First-principles data

According to r2SCAN+rVV10, rhombohedral CrGeOS (space group R3m, No. 160) has a fractional change in magnetic moment per fractional change in volume of 0.55 and a B of 46.9 GPa.
At the DFT-r2SCAN level, Ca2LaNi4Al2 (space group C2/m) shows an unscreened Drude plasma frequency ħω_p of 3.58 eV, a smallest eigenvalue of the unscreened plasma frequency tensor of 2.66 eV, a lowest bulk plasmon energy of 11.98 eV, a −Re(ε)/Im(ε) at a wavelength of 633 nm of 0.33, an opaque-surface solar absorptance α_sol of 39 % and a fraction of daylight transmitted by a 10-nm-thick film of 30 %.
According to DFT-r2SCAN, Mg2Rh2Zn3 (space group C2/m) has a mean Mg Bader volume of 5.8 Å^3, a mean Rh Bader volume of 24.3 Å^3 and a mean Zn Bader volume of 14.2 Å^3.
According to DFT-r2SCAN, Mg2Ag3Al (space group Cmmm) has an Ag–Al nearest-neighbor distance of 2.75 angstrom and a Mg–Ag nearest-neighbor distance of 2.79 angstrom.
According to DFT-r2SCAN, monoclinic MgInSn4 (space group P2_1/c, No. 14) has a Re(ε) at 633 nm of -35 and an imaginary part of the relative permittivity at 633 nm of 24.
According to r2SCAN+U, trigonal CdCoPuO6 (space group P-31c, No. 163) has a 5f orbital population per Pu atom (occupied states) of 4.7, a band center ε_5f − E_VBM of occupied Pu states of -2.33 eV, a 2p orbital population per O atom (occupied states) of 4.6 and a band center ε_2p − E_VBM of occupied O states of -2.98 eV.
According to DFT-r2SCAN, orthorhombic La2RhPtSi4 (space group Amm2, No. 38) has a La 5d contribution to N(EF) in states per eV per La atom of 0.51, a La 4f contribution to N(EF) in states per eV per La atom of 0.086, a Rh 4d contribution to N(EF) in states per eV per Rh atom of 0.71, a Pt 5d contribution to N(EF) in states per eV per Pt atom of 0.41 and a Si 3p contribution to N(EF) in states per eV per Si atom of 0.22.
At the DFT-HSE06 level, tetragonal Pd5Au2Zn (space group I4/mmm, No. 139) shows a calculated bandgap energy of 0.00 eV.
At the DFT-r2SCAN level, BaRhZn3 (space group C2/m) shows an atomic volume of 21.8 Å³/atom.
At the DFT-HSE06 level, CaCuPtO4 (space group C2/c) shows a largest sphere-integrated Cu moment magnitude of 0.72 μ_B and a largest sphere-integrated O moment magnitude of 0.13 μ_B.
According to DFT-r2SCAN, triclinic FeRu4Ir7 (space group P-1, No. 2) has an atomic volume of 13.8 Å³/atom.
At the r2SCAN shifted to the HSE06 gap+SOC level, trigonal KBiGeTe3 (space group P3m1, No. 156) shows a n(0) of 4.38, an ε_inf of 19.2, a n at 589 nm of 5.42, a Δn (long-wavelength limit) of 0.737, a birefringence at 589 nm of 0.175 and a threshold energy for direct absorption of 1 per micrometer of 0.92 eV.